Simulation summary

## thermal ALD of RhAl on Al/Rh-terminated RhAl(110) from RhF6, then AlI3, then H2, doses: 10 Pa for 2 s then 100 Pa for 10 s then 100 Pa for 10 s, with 5 s purges
a mean-field microkinetic model on optB88-vdW//rev-vdW-DF2 (worse than guessing on published processes) results
remark: this model missed its lab check; saturation is unsure, as dense layers rebuild the surface; no growth of RhAl, with solid AlF3 favoured; that may be false, as this functional puts deposition too far uphill; not yet steady; a gap in growth may be false, as a full layer can jam in the model
net Al gain per ALD cycle at a substrate temperature of 200 °C: -0.059 atoms/nm²
net Rh gain per ALD cycle at a substrate temperature of 200 °C: 0.034 atoms/nm²

## Ti(C₆H₆)₂/Al(CH₃CH(CH₂)CH₃)3 thermal ALD process for Al₃Ti on the Al-terminated Al₃Ti(110) surface, doses: 10 Pa for 2 s then 100 Pa for 10 s, with 5 s purges
a mean-field microkinetic model on r²SCAN+rVV10//rev-vdW-DF2 (worse than guessing on published processes) results
remark: this model missed its lab check; the model has no sink for the precursor's carbon, so any that stays limits growth; no growth of Al3Ti, with solid TiC favoured; that may be false, as this functional puts deposition too far uphill; not yet steady; the lack of growth may be false, as a ligand can't leave in the model
net Al gain per ALD cycle at a substrate temperature of 100 °C: 0.011 atoms/nm²
net Ti gain per ALD cycle at a substrate temperature of 100 °C: 0.00 atoms/nm²